DFT results

Within MACE-MPA-0 (machine-learned potential), Pd3Ni3Mn2N2 [P4mm] is found to have an arithmetic mean of the Voigt and Reuss shear moduli of 52.13 GPa, a Hill Young's modulus E_H of 141.0 GPa, a C11 of 268.6 GPa, a C12 of 107.7 GPa, a C13 of 115.7 GPa and a C33 of 219.9 GPa.